{"compound": "trigonal NbSi3C2Ge2", "space_group": "P3m1, no. 156", "method": "GFN1-xTB (tight binding)", "density of states within about 0.2 eV of the Fermi level [states/eV per atom]": 0.669}